Calculated properties

InAl3N3As (space group P3m1), neutral As vacancy, under +3% of biaxial strain in the (0001) plane (on the ordered crystal's own axes), 32-atom cell
functional: PBE
average DOS within approximately ±0.4 eV of the Fermi level: 0.127 states/eV per atom